DFT results

Task: estimate the r²SCAN+rVV10 with HSE06 band edges result for the hexagonal BN (0001)/hexagonal CdS (10-10) interface, lattice match 2.
Answer: barrier height for holes going from BN to CdS -0.101 eV and barrier height for electrons going from CdS to BN 3.22 eV